Task: estimate the DFT-PBEsol result for orthorhombic Li9Sb2As in Cmcm.
Answer: average electron effective mass 0.27 m0

Task: estimate the DFT (LDA) result for Ga2Al4SbPAs4 in C222.
Answer: average electron effective mass 0.08 m0

Q: What does DFT (LDA) give for 3R-MoSSe?
A: The average electron effective mass is 0.59 m0.

Q: What does DFT-PBE give for triclinic ordered Hf0.25Zr0.75O2 in P1?
A: The average electron effective mass is 1.62 m0.

Task: estimate the DFT-PBEsol result for Ag3NbS4 in P-43m (remark: doubtful).
Answer: average electron effective mass 1.34 m0

Task: estimate the DFT (LDA) result for a freestanding sheet of monoclinic BiSb3Se2Te4 in Cm (2-layer-thick film).
Answer: average electron effective mass 0.08 m0

Q: What does PBE+D3(BJ) give for a freestanding sheet of monoclinic ordered WS0.5Se1.5 in C2/m (1 layer thick) (remark: doubtful)?
A: The average electron effective mass is 0.48 m0.

Q: What does DFT (LDA) give for rhombohedral GeSb2SeTe3 in R3m (remark: doubtful: the gap is so narrow that the bands may be inverted)?
A: The average electron effective mass is 0.14 m0.

Q: What does rev-vdW-DF2 give for a freestanding sheet of 2H-MoTe2 in P6_3/mmc (1 layer thick)?
A: The average electron effective mass is 0.58 m0.

Task: estimate the DFT-PBE result for rhombohedral InAlGaScO6 in R3.
Answer: average electron effective mass 0.35 m0

Q: What does PBE+rVV10L give for monoclinic Sn2HfS2Se4 in Cm?
A: The average electron effective mass is 1.17 m0.

Q: What does revPBE+D3 give for rhombohedral ZnSiO3 in R32?
A: The average electron effective mass is 0.31 m0.

Task: estimate the optB88-vdW result for a freestanding sheet of monoclinic PtHfS2Se2 in Pm (1 layer thick).
Answer: average electron effective mass 0.41 m0

Task: estimate the DFT-PBE result for monoclinic AlScIn2O6 in Cm.
Answer: average electron effective mass 0.30 m0

Task: estimate the DFT-PBEsol result for orthorhombic Cs3BrI2 in Cmmm.
Answer: average electron effective mass 0.29 m0

Task: estimate the DFT (LDA) result for trigonal Al2InScO6 in P-3m1.
Answer: average electron effective mass 0.45 m0

Q: What does DFT-PBEsol give for orthorhombic ordered Cd0.5Mg0.5AlGaO4 in Imm2?
A: The average electron effective mass is 0.29 m0.

Q: What does DFT (LDA) give for monoclinic AlScYN3 in C2/m (remark: doubtful: the gap is so narrow that the bands may be inverted)?
A: The average electron effective mass is 0.27 m0.

Q: What does DFT-PBEsol give for CdIn2Se2S2 in C2?
A: The average electron effective mass is 0.13 m0.

Task: estimate the WC result for rhombohedral ordered NaTa0.5Nb0.5O3 in R3.
Answer: average electron effective mass 0.60 m0

Q: What does revTPSS give for Al5P4As in I-4 (remark: doubtful)?
A: The average electron effective mass is 0.31 m0.

Task: estimate the DFT (LDA) result for monoclinic Pt2SnS2Se4 in C2 (remark: doubtful).
Answer: average electron effective mass 0.67 m0

In the lab, Bi2Te3 (R-3m) shows an electron mass of 0.58 m_e (tetradymite, density-of-states).
Task: estimate the LDA (VWN) result for rhombohedral Bi2Te3.
Answer: average electron effective mass 0.09 m0

Q: What does DFT-PBEsol give for monoclinic Ga3AsPN in P2_1?
A: The average electron effective mass is 0.11 m0.

Task: estimate the DFT (r2SCAN) result for orthorhombic SnSi2C3 in Cmc2_1.
Answer: average electron effective mass 0.34 m0

Task: estimate the DFT-PBE result for monoclinic ZnCd2Mg3O6 in C2/m.
Answer: average electron effective mass 0.23 m0

Task: estimate the SCAN result for monoclinic InAl3Sc2N6 in C2/m (remark: doubtful).
Answer: average electron effective mass 0.60 m0

Q: What does r²SCAN+rVV10 give for hexagonal BN in P-6m2?
A: The average electron effective mass is 0.79 m0.

Q: What does DFT-PBEsol give for monoclinic GaScAl2Mg6O12 in Pm?
A: The average electron effective mass is 0.35 m0.

Q: What does DFT (LDA) give for monoclinic ordered HfGe0.5Si1.5N4 in Cm?
A: The average electron effective mass is 0.37 m0.

Q: What does DFT-PBEsol give for monoclinic Lu2GeSiO7 in Cm?
A: The average electron effective mass is 0.43 m0.

Task: estimate the GLLB-SC result for a sheet of W2MoS5Te in Cm (2 layers).
Answer: average electron effective mass 0.45 m0